Simulation summary

Crystal  Symmetry  System  Method  Result
ZnNi9O10  P-1  -  r2SCAN+U  magnetic moment 0.10 μB per atom
tetragonal SnGe2O6  No. 136  -  r²SCAN  magnetic moment 0.00 μB per atom
tetragonal IrMnO4  No. 109  -  r²SCAN  E_f -1.46 eV/atom
triclinic Li3GaB2O6  No. 2  -  the RPA on formation and cohesion (on r2SCAN's orbitals)  RPA cohesive energy 5.23 eV/atom; compound formation energy from RPA total energies -2.482 eV/atom
monoclinic TiPN3(110)  No. 15  -  r²SCAN  γ_surf 1.26 J/m^2
monoclinic InCoHf2  No. 12  -  r²SCAN  magnetic moment 0.00 μB per atom
beta-NaFeO2-type magnesium silicon nitride  -  -  r2SCAN+rVV10  average volume per atom 10.6 Å³/atom
orthorhombic Sn2MgO5  No. 63  -  HSE  calculated band gap 3.67 eV
Ba3Sn2O7  I4/mmm  (001) surface  r²SCAN  γ_surf 0.54 J/m^2
Ta4Ni2C  Fd-3m  -  r²SCAN  magnetic moment 0.00 μB per atom
cubic CdAu2Th(331)  No. 225  -  r²SCAN  E_vac − EF 3.78 eV
monoclinic LaSiTe3  No. 14  light: 520, lifetime: 1, gap: G0W0, bands: semilocal  G₀W₀@r2SCAN, with r2SCAN's spin-orbit correction  calculated absorber band gap in the cell 2.31 eV